Simulation summary

[HSE06] Fr₃RbBrCl₃ in Amm2, cell parameters taken from Fr₃KBrCl₃: mean nearest-neighbour (NN) spacing = 3.468 Å, avg. NN distance at the Rb site (6 neighbors) = 3.443 Å
[r2SCAN] Th4N2Sb2SO in C222, on the lattice of Th4N2Bi2SO: mean nearest-neighbour (NN) spacing = 2.631 Å, avg. NN distance at the Sb site (20 neighbors) = 3.851 Å
[PBEsol] Cu2MnSbS4 in Fmm2, spins 120° spiral: mean nearest-neighbour (NN) spacing = 2.315 Å
[r²SCAN+rVV10] PtSe₂O₆F₂ in P-3, cell parameters taken from PtS₂O₆F₂: mean nearest-neighbour (NN) spacing = 1.752 Å, avg. NN distance at the Se site (4 neighbors) = 1.732 Å
[r2SCAN] Cu₆BiSbSe₈ in Amm2, +3.6% (001) biaxial strain, out-of-plane dimension fixed: mean nearest-neighbour (NN) spacing = 2.479 Å, d_min(Sb–first shell) = 2.680 Å, largest Sb–ligand distance in the first coordination shell = 2.757 Å
[PBEsol] ReCo3 in P63/mmc, on the lattice of ReIr3: mean nearest-neighbour (NN) spacing = 2.585 Å, avg. NN distance at the Co site (12 neighbors) = 2.723 Å
[r²SCAN+rVV10] WPbS2Se2 in P3m1, on the lattice of WSnS2Se2: mean nearest-neighbour (NN) spacing = 2.596 Å, avg. NN distance at the Pb site (6 neighbors) = 2.620 Å
[r2SCAN] WCoCu in I4mm, cell parameters taken from WRuCu: mean nearest-neighbour (NN) spacing = 2.576 Å, avg. NN distance at the Co site (14 neighbors) = 2.784 Å
[r2SCAN] In3As2Sb in P-3m1, +2.4% uniaxial strain along [0001], other dimensions held: mean nearest-neighbour (NN) spacing = 2.877 Å, d_min(Sb–first shell) = 3.128 Å, largest Sb–ligand distance in the first coordination shell = 3.128 Å
[r2SCAN] Ni₅Ag₃ in Fmmm, -3.6% strain along the [100] axis, no transverse cell relaxation: mean nearest-neighbour (NN) spacing = 2.522 Å, d_min(Ni–first shell) = 2.480 Å, largest Ni–ligand distance in the first coordination shell = 2.882 Å
[PBEsol] In₃AlSb₄ in P2/m, under +3.6% shear between [100] and [010]: mean nearest-neighbour (NN) spacing = 2.902 Å, d_min(Al–first shell) = 2.851 Å, largest Al–ligand distance in the first coordination shell = 2.890 Å
[r2SCAN] MoReSe₄, ultrathin sheet, +1% uniaxial strain along the shortest lattice vector, other dimensions fixed: mean nearest-neighbour (NN) spacing = 2.510 Å, geometric thickness (center to center of the outermost atoms) = 3.476 Å, d_min(Se–first shell) = 2.488 Å, largest Se–ligand distance in the first coordination shell = 2.594 Å
[r2SCAN] Ba₃ZrTi₂O₉ in Pmm2, +3% (010) biaxial strain, out-of-plane dimension fixed: mean nearest-neighbour (NN) spacing = 2.141 Å, d_min(O–first shell) = 1.799 Å, largest O–ligand distance in the first coordination shell = 2.186 Å
[r2SCAN] FeRh₂Al₃ in P4/mmm, under +3.6% shear between [100] and [001]: mean nearest-neighbour (NN) spacing = 2.483 Å, d_min(Fe–first shell) = 2.438 Å, largest Fe–ligand distance in the first coordination shell = 2.490 Å
[r2SCAN] AlTeS in P21/c, +4.5% shear strain between [010] and [001]: mean nearest-neighbour (NN) spacing = 2.482 Å, d_min(S–first shell) = 2.408 Å, largest S–ligand distance in the first coordination shell = 2.428 Å
[r2SCAN] MoW2Ge in Ama2, on the lattice of MoCr2Ge: mean nearest-neighbour (NN) spacing = 2.411 Å, avg. NN distance at the W site (14 neighbors) = 2.728 Å
[HSE06] ScGaB₂O₆ in R-3, cell parameters taken from LuScB₂O₆: mean nearest-neighbour (NN) spacing = 1.552 Å, avg. NN distance at the Ga site (6 neighbors) = 2.101 Å
[HSE06] CuGaSi₂O₆ in R3, +2% (0001) biaxial strain, out-of-plane dimension fixed: mean nearest-neighbour (NN) spacing = 1.827 Å, d_min(Ga–first shell) = 1.952 Å, largest Ga–ligand distance in the first coordination shell = 2.182 Å
[PBEsol] Cr₃NiN in P-4m2, cell parameters taken from Cr₃PtN: mean nearest-neighbour (NN) spacing = 2.047 Å, avg. NN distance at the Ni site (12 neighbors) = 2.695 Å
[r2SCAN] Pb6Ge3Si5 in R3m, on the lattice of Sn6Ge3Si5: mean nearest-neighbour (NN) spacing = 2.517 Å, avg. NN distance at the Pb site (4 neighbors) = 2.704 Å
[HSE06] In₆AsP₅ in P31m, under +1.5% shear between [11-20] and [1-100]: mean nearest-neighbour (NN) spacing = 2.557 Å, d_min(P–first shell) = 2.543 Å, largest P–ligand distance in the first coordination shell = 2.566 Å
[HSE06] Al₅GaP₅As in Pmm2, under +2.25% shear between [001] and [010]: mean nearest-neighbour (NN) spacing = 2.371 Å, d_min(Ga–first shell) = 2.367 Å, largest Ga–ligand distance in the first coordination shell = 2.388 Å
[r2SCAN] InGa₆Sb₅As₂ in R3m, +3% (0001) biaxial strain, out-of-plane dimension fixed: mean nearest-neighbour (NN) spacing = 2.623 Å, d_min(In–first shell) = 2.697 Å, largest In–ligand distance in the first coordination shell = 2.862 Å
[PBEsol] Y₄CoRh₅Sn₄ in Pm, cell parameters taken from Sc₄CoRh₅Sn₄: mean nearest-neighbour (NN) spacing = 2.665 Å, average distance from the Y site to its first coordination shell = 2.939 Å